{"compound": "pristine Mo(110)", "system": "butanethiol adsorbed, 1.12 nm² surface unit cell, gas-phase pressure of 10 Pa", "method": "transition-state theory on rev-vdW-DF2//r2SCAN+rVV10", "remark": "this method missed its lab check on desorption", "log10 of the equilibrium site occupancy (fraction of sites) by the intact molecule at 250 °C, neglecting reactions": 0.0}
{"compound": "non-crystalline SiOCN with 11 atom % H (represented by Si40O40N18C10H14)", "system": "reaction Si-O + H2 → Si-H + H-O of one molecule with one Si-O bond, at one 1.68 Å bond picked for a low transition state, with the attacked Si bonded to 2 O, 1 N and 1 C, and the leaving O to 2 Si at an angle of 153° to the bond, before the molecule comes", "method": "r2SCAN+rVV10", "remark": "the glass is a bond-switching model", "atoms-in-molecules (AIM) charge on the Si undergoing attack [e]": 3.04, "net Bader charge on the departing O [e]": -1.63}
{"compound": "gas-phase dissociation Ru(CO)3(tBu-dad)⁻ → Ru(CO)2(tBu-dad)⁻ + CO", "system": "tBu-dad: 1,4-di-tert-butyl-1,4-diazabutadiene", "method": "ωB97M-V//ωB97X-D3(BJ)", "remark": "not checked against measurements", "D(0 K) [eV]": 0.78}
{"compound": "wurtzite GaN with Zn on 33.3% of the cation sites and Ta on 16.7% of the cation sites", "system": "stress-free, one quasi-random Ga24Zn16Ta8N48 cell", "method": "r2SCAN+rVV10", "average Born effective charge of Ga perpendicular to the c axis [e]": 2.79, "Z*_33(Ga), mean, with axis 3 along c [e]": 2.88, "average Born effective charge of Ta perpendicular to the c axis [e]": 3.87, "Z*_33(Ta), mean, with axis 3 along c [e]": 4.49, "average Born effective charge of Zn perpendicular to the c axis [e]": 1.94, "Z*_33(Zn), mean, with axis 3 along c [e]": 2.11}
{"compound": "gas-phase dissociative ionization e⁻ + Mg(NH2)(OiPr) → Mg(OiPr) + NH2⁺ + 2 e⁻", "method": "B2GP-PLYP-D3(BJ)//ωB97X-D3(BJ)", "remark": "not checked against measurements", "thermochemical threshold E_th(0 K) [eV]": 14.56}
{"compound": "polar orthorhombic ZrO2 (space group 29) with a cation-site Si fraction of 6.25%", "system": "single-domain (001) epitaxial film at -3% in-plane biaxial strain, single Zr30Si2O64 SQS, 1 ∥ long axis, 3 ∥ polarization defined relative to the fluorite phase", "method": "PBEsol", "remark": "not checked against measurements", "stiffness coefficient C44 [GPa]": 81, "stiffness coefficient C55 [GPa]": 91, "stiffness coefficient C66 [GPa]": 130}
{"compound": "cubic gold", "space_group": "Fm-3m", "system": "free-standing 1.75 nm thick (110) film, 12 monolayers", "method": "PBEsol on rescaled r2SCAN geometries", "remark": "not checked against measurements", "energy per atom relative to the bulk crystal at 0 K [eV/atom]": 0.151, "excess energy normalized by the nominal surface area at 0 K [J/m^2]": 1.23}
{"compound": "fluorinated cubic Y2O3(111) (bixbyite structure, θ_F = 9.3 nm⁻²)", "system": "surface Y atom (bonded to 3 O and 3 F; 1.0 Å below the surface's top heavy atom; one of 2 alike)", "method": "r2SCAN+rVV10", "remark": "one of several forms of this termination", "minimum Y–O bond length [angstrom]": 2.18, "longest Y–O bond length [angstrom]": 2.25, "minimum Y–F bond length [angstrom]": 2.30, "longest Y–F bond length [angstrom]": 2.41}
{"compound": "the coincidence interface of Mo(110) with TiN(001)", "system": "matched at 12:10 surface cells, rotated by 26.2°, TiN strained by -1.9% and -4.1%", "method": "r²SCAN", "remark": "not checked against measurements; an idealized interface; the partner is strained, as a thick film wouldn't be", "work of separation on the Mo side of the interface, with the Mo interfacial layer left behind [J/m^2]": 5.00}
{"compound": "Si0.5Ge0.5(100)-(2×1) with the dangling bond of every dimer atom saturated by one H", "system": "F atom (in CF2; bonded to C; one of 2 alike) of reacted CF2 (inserted into a surface Ge-Si bond), 0.82 nm⁻² coverage", "method": "PBEsol ΔSCF on r2SCAN+rVV10 geometries", "remark": "one random arrangement of the alloy; other products may be lower", "binding energy E_b of the fluorine 1s level with respect to the vacuum level of the surface without adsorbates (calibrated to one measured line) [eV]": 690.74}
{"compound": "a-In–Ga–Zn–O with cation ratio In:Ga:Zn = 5:1:6", "system": "O atom (bonded to 4 Zn at 1.93 to 2.10 Å), quenched, defect-free, sample ID 1", "method": "r²SCAN", "remark": "such values missed their lab check; a learned potential made the glass", "¹⁷O quadrupole coupling C_Q (eQV_zz/h) [MHz]": 1.25, "EFG tensor asymmetry": 0.50}
{"compound": "gaseous Ge(SiCl3)Cl3", "system": "name: trichloro(trichlorosilyl)germane", "method": "PBE0-D3(BJ)//ωB97X-D3(BJ)", "remark": "not checked against measurements", "first adiabatic ionization energy [eV]": 9.79, "EA_v [eV]": 0.53, "adiabatic electron affinity [eV]": 1.88, "vertical detachment energy of the anion [eV]": 3.67}
{"compound": "gas-phase dissociative electron attachment e⁻ + BiPh → Bi + Ph⁻", "method": "PBE0-D3(BJ)//ωB97X-D3(BJ)", "remark": "not checked against measurements", "thermochemical threshold E_th(0 K) [eV]": 1.38}
{"compound": "otherwise H-saturated Ge(001)(2×1)", "system": "reaction SiH3Cl(g) → SiH2Cl* + H* (dissociative adsorption) at the two atoms of one dimer (bare Ge and bare Ge), 2.56 nm² surface cell", "method": "RPBE//r2SCAN+rVV10", "remark": "not checked against measurements", "E_ads of the unreacted molecule (negative = bound) [eV]": 0.08, "overall reaction energy, from the separated reactants to the product [eV]": -0.95}
{"compound": "OH-terminated amorphous SiO2 (4.1 OH nm⁻²)", "system": "reaction O-H* + Mo(NtBu)2(NMe2)2 → O-Mo(NtBu)2(NMe2)* + HNMe2 (Mo(NtBu)2(NMe2)2 = bis(tert-butylimido)bis(dimethylamido)molybdenum) at a full inhibitor layer of trimethoxy(propyl)silane (bound by Si(nPr)(OMe)3 + H* → SiC5H13O2* + CH4O; 2.8 per nm²), 1.45 nm² surface unit cell, gas-phase pressure of 10 Pa", "method": "transition-state theory on r2SCAN+rVV10", "remark": "not checked against measurements; from a constrained structure, not a true saddle; one patch of a glass that a learned potential made; the final products' energy is unknown; the slab has a lower form; with estimated vibrations", "log10(r_net / s⁻¹) per site at 150 °C, competing reactions neglected": -57.4, "log10(r_net / s⁻¹) per site at 250 °C, competing reactions neglected": -48.0, "log10(r_net / s⁻¹) per site at 350 °C, competing reactions neglected": -41.6}
{"compound": "SiH4 adsorbed on fluorinated β-Ga2O3(010), with 2.9 terminal F and 8.7 bridging F per nm²", "system": "coverage 0.73 per nm², intact", "method": "RPBE-D3//r2SCAN+rVV10", "remark": "not checked against measurements; the surface is metastable, as it has a lower form", "E_slab+ads − E_slab − E_ads,free [eV]": -0.43}